With DFT-r2SCAN, we obtain for LuIrGe (Pnma) a C11 of 242 GPa, a C12 of 77.0 GPa, a C13 of 114 GPa, a C22 of 257 GPa, a C23 of 144 GPa and a C33 of 254 GPa.